Computed values

Crystal	Symmetry	Case	Method	Result
rhombohedral Mg2Co3MnS8	R-3m	-	r2SCAN	Js 0.19 T; spin polarization at EF 69 %
monoclinic KSmP2S6	P21	-	r2SCAN	C44 17.2 GPa; C55 10.0 GPa; C66 17.7 GPa; C15 0.3 GPa; C25 1.6 GPa; C35 7.0 GPa
monoclinic InOsO4	P21/c	-	r2SCAN	spacing between the uppermost valence band and the next one of like spin 0.13 eV
rhombohedral HgScCl3	R-3	-	r2SCAN + spin-orbit coupling	energy separation of the spin-split valence bands 0.00 meV; spin-splitting parameter α of the valence band 0.00 eV Å; conduction band spin-splitting energy 0.00 meV; conduction-band spin-splitting constant α 0.00 eV Å
hexagonal Zr6RuSn2	P-62m	-	r2SCAN	ε2^inter(3 eV) 14; ε2^inter(5 eV) 9.7
tetragonal CuGaSnS4	I-4	-	r2SCAN	Bader partial charge averaged over Cu sites 0.54 e; Bader partial charge averaged over Ga sites 1.30 e; Bader partial charge averaged over Sn sites 1.56 e; Bader partial charge averaged over S sites -0.85 e
monoclinic LiBa2GaS4	P21/m	-	r2SCAN+rVV10	me* 0.49 m_0
monoclinic NaCe2(PO4)3	Cc	-	r2SCAN	Bader partial charge averaged over Na sites 0.92 e; Bader partial charge averaged over Ce sites 2.55 e; Bader partial charge averaged over P sites 3.87 e; Bader partial charge averaged over O sites -1.47 e
CuFe2Cl6	Cc	-	r2SCAN+U+rVV10	calculated Eg^dir 0.63 eV
hexagonal Hf6MnSn2	P-62m	119Sn Mössbauer effect	r2SCAN	Sn Mössbauer shift δ (w.r.t. CaSnO3 or SnO2) 1.63 mm/s; ΔEQ(Sn) -0.65 mm/s; electric field gradient (EFG) Vzz at tin nuclei 7.87 ×10²¹ V/m²; Sn-site field-gradient asymmetry parameter 0.00
triclinic La5GdN6	P1	-	HSE06	calculated bandgap 1.56 eV
orthorhombic Li5CrCl8	Cmmm	-	r2SCAN+U	valence-band effective DOS at 300 K 2e+20 cm^-3; spacing between the uppermost valence band and the next one of like spin 0.07 eV; separation of the valence-band edges of the two spin channels 0.21 eV
orthorhombic Sn3SbTe2	Immm	121Sb Mössbauer effect	r2SCAN+rVV10	isomer shift (IS) at the Sb site relative to InSb -0.72 mm/s; Sb quadrupole coupling constant -3.42 mm/s; electric field gradient (EFG) Vzz at antimony nuclei 7.80 ×10²¹ V/m²; Sb-site field-gradient asymmetry parameter 0.09
tetragonal Ti2Fe2Co2InAl	P-4m2	-	r2SCAN	Bader partial charge averaged over Ti sites 1.28 e; Bader partial charge averaged over Fe sites -0.84 e; Bader partial charge averaged over Co sites -1.10 e; Bader partial charge averaged over In sites -0.15 e; Bader partial charge averaged over Al sites 1.47 e
monoclinic K3TlIn2Br6	C2/m	-	HSE06	calculated Eg^dir 3.51 eV; bandgap calculated with spin–orbit coupling (SOC) 3.41 eV; calculated minimum vertical band gap in the presence of SOC 3.41 eV
tetragonal Tl2WOCl5	I4mm	-	r2SCAN+U+rVV10	me* 3.30 m_0
Na2ScPaSe4	P2/m	-	r2SCAN	Bader partial charge averaged over Na sites 0.86 e; Bader partial charge averaged over Sc sites 1.74 e; Bader partial charge averaged over Pa sites 1.93 e; Bader partial charge averaged over Se sites -1.35 e
Ti4Nb3Al9	P4/mmm	-	r2SCAN	CIELAB lightness L* 78; color coordinate a* 0.00; CIELAB b* 2; CIELAB chroma C* 2
monoclinic ZrTi3Ni2	C2/m	-	r2SCAN	Js 0.052 T; spin polarization at EF 3 %
tetragonal YPt2Zn9	I41/amd	-	r2SCAN	optical dielectric constant (real part, 633 nm) -8.3; dielectric loss factor ε″ at 633 nm wavelength 24
rhombohedral Fr2LiGa3F12	R-3m	-	r2SCAN	hole effective mass in the ab plane 13 m_0; c-axis hole effective mass 8.7 m_0
trigonal Rb2LaGdO4	P-3m1	-	r2SCAN	spacing between the uppermost valence band and the next one of like spin 0.00 eV
triclinic C8H10N2OS	P-1	-	r2SCAN+rVV10 shifted to the HSE06 gap	long-wavelength index of refraction 1.81; optical dielectric constant 3.26; n(589 nm) 1.86; long-wavelength refractive-index anisotropy 0.391; Δn at 589 nm 0.449; Vd 20
Zr4RhZn	I422	-	r2SCAN	reflectivity (450 nm) 54 %; reflectivity (550 nm) 57 %; reflectivity (633 nm) 60 %; reflectivity (650 nm) 62 %